Simulation summary

Ni2P (P-62m), r2SCAN structure by HSE06 -> areal ballistic conductance for transport normal to the (0001) plane 0.496 ×10¹⁵ S/m², areal ballistic conductance for transport normal to the (101̄0) plane 0.542 ×10¹⁵ S/m², areal ballistic conductance for transport normal to the (112̄0) plane 0.562 ×10¹⁵ S/m², areal ballistic conductance for transport normal to the (101̄1) plane 0.520 ×10¹⁵ S/m²
C49 TiSi₂, r2SCAN structure, axes a < c < b by LAK -> areal ballistic conductance for transport normal to the (001) plane 0.382 ×10¹⁵ S/m², areal ballistic conductance for transport normal to the (100) plane 0.365 ×10¹⁵ S/m², areal ballistic conductance for transport normal to the (010) plane 0.216 ×10¹⁵ S/m², areal ballistic conductance for transport normal to the (110) plane 0.358 ×10¹⁵ S/m², areal ballistic conductance for transport normal to the (101) plane 0.383 ×10¹⁵ S/m², areal ballistic conductance for transport normal to the (011) plane 0.375 ×10¹⁵ S/m²
heazlewoodite-type Ni₃Se₂, r2SCAN structure by LAK -> areal ballistic conductance for transport normal to the (0001) plane 0.396 ×10¹⁵ S/m², areal ballistic conductance for transport normal to the (101̄0) plane 0.430 ×10¹⁵ S/m², areal ballistic conductance for transport normal to the (112̄0) plane 0.427 ×10¹⁵ S/m², areal ballistic conductance for transport normal to the (101̄1) plane 0.431 ×10¹⁵ S/m²
Y₃Pd₂ (R3̄), r2SCAN structure by r2SCAN (remark: a lower, magnetic state may exist) -> areal ballistic conductance for transport normal to the (0001) plane 0.316 ×10¹⁵ S/m², areal ballistic conductance for transport normal to the (101̄0) plane 0.255 ×10¹⁵ S/m², areal ballistic conductance for transport normal to the (112̄0) plane 0.255 ×10¹⁵ S/m², areal ballistic conductance for transport normal to the (101̄1) plane 0.269 ×10¹⁵ S/m²
MgAl2 (I41/amd), r2SCAN structure by PBEsol -> areal ballistic conductance for transport normal to the (001) plane 0.945 ×10¹⁵ S/m², areal ballistic conductance for transport normal to the (100) plane 1.03 ×10¹⁵ S/m², areal ballistic conductance for transport normal to the (110) plane 1.06 ×10¹⁵ S/m², areal ballistic conductance for transport normal to the (101) plane 1.02 ×10¹⁵ S/m², areal ballistic conductance for transport normal to the (111) plane 1.06 ×10¹⁵ S/m²
Lu₃Pd₂Ga₉ (Immm), r2SCAN structure, axes a < b < c by r2SCAN -> areal ballistic conductance for transport normal to the (001) plane 0.175 ×10¹⁵ S/m², areal ballistic conductance for transport normal to the (100) plane 0.226 ×10¹⁵ S/m², areal ballistic conductance for transport normal to the (010) plane 0.195 ×10¹⁵ S/m², areal ballistic conductance for transport normal to the (110) plane 0.232 ×10¹⁵ S/m², areal ballistic conductance for transport normal to the (101) plane 0.221 ×10¹⁵ S/m², areal ballistic conductance for transport normal to the (011) plane 0.206 ×10¹⁵ S/m²
LuAuSi (P6̄m2), r2SCAN structure by HSE06 -> areal ballistic conductance for transport normal to the (0001) plane 0.0771 ×10¹⁵ S/m², areal ballistic conductance for transport normal to the (101̄0) plane 0.0922 ×10¹⁵ S/m², areal ballistic conductance for transport normal to the (112̄0) plane 0.0928 ×10¹⁵ S/m², areal ballistic conductance for transport normal to the (101̄1) plane 0.0950 ×10¹⁵ S/m²
B11 TiCu by LAK (remark: not checked against measurements) -> areal ballistic conductance for transport normal to the (001) plane 0.434 ×10¹⁵ S/m², areal ballistic conductance for transport normal to the (100) plane 0.703 ×10¹⁵ S/m², areal ballistic conductance for transport normal to the (110) plane 0.671 ×10¹⁵ S/m², areal ballistic conductance for transport normal to the (101) plane 0.668 ×10¹⁵ S/m², areal ballistic conductance for transport normal to the (111) plane 0.651 ×10¹⁵ S/m², orientation-averaged ballistic conductance per unit area 0.623 ×10¹⁵ S/m²
Sr₃Ag₂ (R3̄), r2SCAN structure by PBEsol -> areal ballistic conductance for transport normal to the (0001) plane 0.263 ×10¹⁵ S/m², areal ballistic conductance for transport normal to the (101̄0) plane 0.214 ×10¹⁵ S/m², areal ballistic conductance for transport normal to the (112̄0) plane 0.216 ×10¹⁵ S/m², areal ballistic conductance for transport normal to the (101̄1) plane 0.228 ×10¹⁵ S/m²
PdBi (P6₃/mmc), r2SCAN structure by r²SCAN with spin–orbit coupling -> areal ballistic conductance for transport normal to the (0001) plane 0.579 ×10¹⁵ S/m², areal ballistic conductance for transport normal to the (101̄0) plane 0.623 ×10¹⁵ S/m², areal ballistic conductance for transport normal to the (112̄0) plane 0.645 ×10¹⁵ S/m², areal ballistic conductance for transport normal to the (101̄1) plane 0.606 ×10¹⁵ S/m²
Mg2Ir5SiB2 (P4/mbm), r2SCAN structure by r²SCAN with spin–orbit coupling -> areal ballistic conductance for transport normal to the (001) plane 0.360 ×10¹⁵ S/m², areal ballistic conductance for transport normal to the (100) plane 0.197 ×10¹⁵ S/m², areal ballistic conductance for transport normal to the (110) plane 0.197 ×10¹⁵ S/m², areal ballistic conductance for transport normal to the (101) plane 0.346 ×10¹⁵ S/m², areal ballistic conductance for transport normal to the (111) plane 0.337 ×10¹⁵ S/m²
WCoP (Pnma), r2SCAN structure, axes b < a < c by PBEsol -> areal ballistic conductance for transport normal to the (111) plane 0.389 ×10¹⁵ S/m²
ZrAs (Fm3̄m), r2SCAN structure by HSE06 (remark: the lattice has imaginary phonons at 295 K in one or more functionals) -> areal ballistic conductance for transport normal to the (001) plane 0.640 ×10¹⁵ S/m², areal ballistic conductance for transport normal to the (110) plane 0.730 ×10¹⁵ S/m², areal ballistic conductance for transport normal to the (111) plane 0.775 ×10¹⁵ S/m²
Ga (Cmcm) by r2SCAN (remark: not checked against measurements; the lattice has imaginary phonons at 295 K in one or more functionals) -> areal ballistic conductance for transport normal to the (111) plane 1.07 ×10¹⁵ S/m², orientation-averaged ballistic conductance per unit area 1.04 ×10¹⁵ S/m²
Pt3O4 (Pm-3n), r2SCAN structure by PBEsol -> areal ballistic conductance for transport normal to the (001) plane 0.400 ×10¹⁵ S/m², areal ballistic conductance for transport normal to the (110) plane 0.444 ×10¹⁵ S/m², areal ballistic conductance for transport normal to the (111) plane 0.477 ×10¹⁵ S/m²
Sc6Pb5 (Ibam), r2SCAN structure, axes c < a < b by LAK -> areal ballistic conductance for transport normal to the (001) plane 0.166 ×10¹⁵ S/m², areal ballistic conductance for transport normal to the (100) plane 0.180 ×10¹⁵ S/m², areal ballistic conductance for transport normal to the (010) plane 0.164 ×10¹⁵ S/m², areal ballistic conductance for transport normal to the (110) plane 0.181 ×10¹⁵ S/m², areal ballistic conductance for transport normal to the (101) plane 0.178 ×10¹⁵ S/m², areal ballistic conductance for transport normal to the (011) plane 0.172 ×10¹⁵ S/m²
SrIn₂ (P6₃/mmc), r2SCAN structure by HSE06 -> areal ballistic conductance for transport normal to the (0001) plane 0.0431 ×10¹⁵ S/m², areal ballistic conductance for transport normal to the (101̄0) plane 0.0756 ×10¹⁵ S/m², areal ballistic conductance for transport normal to the (112̄0) plane 0.0764 ×10¹⁵ S/m², areal ballistic conductance for transport normal to the (101̄1) plane 0.0703 ×10¹⁵ S/m²
Pt₅CdAs (P4/mmm), r2SCAN structure by r²SCAN with spin–orbit coupling -> areal ballistic conductance for transport normal to the (001) plane 0.409 ×10¹⁵ S/m², areal ballistic conductance for transport normal to the (100) plane 0.434 ×10¹⁵ S/m², areal ballistic conductance for transport normal to the (110) plane 0.443 ×10¹⁵ S/m², areal ballistic conductance for transport normal to the (101) plane 0.448 ×10¹⁵ S/m², areal ballistic conductance for transport normal to the (111) plane 0.450 ×10¹⁵ S/m²
ScPtP (Pnma), r2SCAN structure, axes b < a < c by r2SCAN (remark: its Fermi surface is small, so slight doping could change this greatly) -> areal ballistic conductance for transport normal to the (001) plane 0.0457 ×10¹⁵ S/m², areal ballistic conductance for transport normal to the (100) plane 0.0440 ×10¹⁵ S/m², areal ballistic conductance for transport normal to the (010) plane 0.0556 ×10¹⁵ S/m², areal ballistic conductance for transport normal to the (110) plane 0.0534 ×10¹⁵ S/m², areal ballistic conductance for transport normal to the (101) plane 0.0426 ×10¹⁵ S/m², areal ballistic conductance for transport normal to the (011) plane 0.0538 ×10¹⁵ S/m²
CoIn₃ (P4₂/mnm), r2SCAN structure by r²SCAN with spin–orbit coupling -> areal ballistic conductance for transport normal to the (001) plane 0.197 ×10¹⁵ S/m², areal ballistic conductance for transport normal to the (100) plane 0.173 ×10¹⁵ S/m², areal ballistic conductance for transport normal to the (110) plane 0.165 ×10¹⁵ S/m², areal ballistic conductance for transport normal to the (101) plane 0.178 ×10¹⁵ S/m², areal ballistic conductance for transport normal to the (111) plane 0.177 ×10¹⁵ S/m²
beta1-Ni₃Si by RPBE (remark: not checked against measurements) -> areal ballistic conductance for transport normal to the (001) plane 0.249 ×10¹⁵ S/m², areal ballistic conductance for transport normal to the (110) plane 0.278 ×10¹⁵ S/m², areal ballistic conductance for transport normal to the (111) plane 0.281 ×10¹⁵ S/m², orientation-averaged ballistic conductance per unit area 0.273 ×10¹⁵ S/m²
SrAl2Ge2 (P-3m1), r2SCAN structure by r2SCAN (remark: its Fermi surface is small, so slight doping could change this greatly; it has a gap, or nearly one, in some functional, so may be no metal) -> areal ballistic conductance for transport normal to the (0001) plane 0.0171 ×10¹⁵ S/m², areal ballistic conductance for transport normal to the (101̄0) plane 0.0322 ×10¹⁵ S/m², areal ballistic conductance for transport normal to the (112̄0) plane 0.0326 ×10¹⁵ S/m², areal ballistic conductance for transport normal to the (101̄1) plane 0.0302 ×10¹⁵ S/m²
NiPdAs (P6̄2m), r2SCAN structure by PBEsol -> areal ballistic conductance for transport normal to the (0001) plane 0.604 ×10¹⁵ S/m², areal ballistic conductance for transport normal to the (101̄0) plane 0.587 ×10¹⁵ S/m², areal ballistic conductance for transport normal to the (112̄0) plane 0.607 ×10¹⁵ S/m², areal ballistic conductance for transport normal to the (101̄1) plane 0.593 ×10¹⁵ S/m²
PbNbS₂ (P6₃/mmc), r2SCAN structure by PBEsol -> areal ballistic conductance for transport normal to the (0001) plane 0.136 ×10¹⁵ S/m², areal ballistic conductance for transport normal to the (101̄0) plane 0.370 ×10¹⁵ S/m², areal ballistic conductance for transport normal to the (112̄0) plane 0.351 ×10¹⁵ S/m², areal ballistic conductance for transport normal to the (101̄1) plane 0.373 ×10¹⁵ S/m²
B2 MgTl, r2SCAN structure by r2SCAN -> areal ballistic conductance for transport normal to the (001) plane 0.781 ×10¹⁵ S/m², areal ballistic conductance for transport normal to the (110) plane 0.863 ×10¹⁵ S/m², areal ballistic conductance for transport normal to the (111) plane 0.908 ×10¹⁵ S/m²
La3Ta2N6 (I4/mmm), r2SCAN structure by r2SCAN -> areal ballistic conductance for transport normal to the (001) plane 0.0293 ×10¹⁵ S/m², areal ballistic conductance for transport normal to the (100) plane 0.238 ×10¹⁵ S/m², areal ballistic conductance for transport normal to the (110) plane 0.253 ×10¹⁵ S/m², areal ballistic conductance for transport normal to the (101) plane 0.233 ×10¹⁵ S/m², areal ballistic conductance for transport normal to the (111) plane 0.251 ×10¹⁵ S/m²
C40 VSi2 (P6222) by r2SCAN (remark: not checked against measurements) -> areal ballistic conductance for transport normal to the (0001) plane 0.407 ×10¹⁵ S/m², areal ballistic conductance for transport normal to the (101̄0) plane 0.404 ×10¹⁵ S/m², areal ballistic conductance for transport normal to the (112̄0) plane 0.409 ×10¹⁵ S/m², areal ballistic conductance for transport normal to the (101̄1) plane 0.437 ×10¹⁵ S/m², orientation-averaged ballistic conductance per unit area 0.428 ×10¹⁵ S/m²
NaAu2 (Fd-3m), r2SCAN structure by PBEsol -> areal ballistic conductance for transport normal to the (001) plane 0.487 ×10¹⁵ S/m², areal ballistic conductance for transport normal to the (110) plane 0.487 ×10¹⁵ S/m², areal ballistic conductance for transport normal to the (111) plane 0.461 ×10¹⁵ S/m²
PtAg3 (Pm-3m) by r2SCAN (remark: not checked against measurements) -> areal ballistic conductance for transport normal to the (001) plane 0.701 ×10¹⁵ S/m², areal ballistic conductance for transport normal to the (110) plane 0.738 ×10¹⁵ S/m², areal ballistic conductance for transport normal to the (111) plane 0.721 ×10¹⁵ S/m², orientation-averaged ballistic conductance per unit area 0.715 ×10¹⁵ S/m²
NaIrO3 (Cmcm), r2SCAN structure, axes a < c < b by LAK -> areal ballistic conductance for transport normal to the (001) plane 0.438 ×10¹⁵ S/m², areal ballistic conductance for transport normal to the (100) plane 0.664 ×10¹⁵ S/m², areal ballistic conductance for transport normal to the (010) plane 0.0440 ×10¹⁵ S/m², areal ballistic conductance for transport normal to the (110) plane 0.636 ×10¹⁵ S/m², areal ballistic conductance for transport normal to the (101) plane 0.678 ×10¹⁵ S/m², areal ballistic conductance for transport normal to the (011) plane 0.361 ×10¹⁵ S/m²
C15 LuNi₂, r2SCAN structure by r2SCAN -> areal ballistic conductance for transport normal to the (001) plane 0.470 ×10¹⁵ S/m², areal ballistic conductance for transport normal to the (110) plane 0.491 ×10¹⁵ S/m², areal ballistic conductance for transport normal to the (111) plane 0.500 ×10¹⁵ S/m²
Zr₅AgIn₃ (P6₃/mcm), r2SCAN structure by LAK -> areal ballistic conductance for transport normal to the (0001) plane 0.609 ×10¹⁵ S/m², areal ballistic conductance for transport normal to the (101̄0) plane 0.283 ×10¹⁵ S/m², areal ballistic conductance for transport normal to the (112̄0) plane 0.282 ×10¹⁵ S/m², areal ballistic conductance for transport normal to the (101̄1) plane 0.511 ×10¹⁵ S/m²